DFT results

Q: What does PBEsol give for HfNO2Y (space group I2_12_12_1)?
A: The θD^el is 394.0 K.

Task: estimate the LDA result for ruthenium palladium phosphide (RuPdP) (space group F-43m).
Answer: elastic stiffness coefficient c44 64.04 GPa, νH 0.329, longitudinal acoustic velocity (polycrystalline average) 6.321 km s⁻¹, polycrystalline shear wave velocity 3.193 km s⁻¹ and θD^el 443.0 K

Q: What does PBEsol give for intermetallic AgInSn (space group Ima2)?
A: The average DOS within approximately ±0.2 eV of the Fermi level is 0.406 states/eV per atom.

Q: What does OFR2 give for AlPSSe3 (space group P1)?
A: The heat of formation is -0.46 eV atom⁻¹.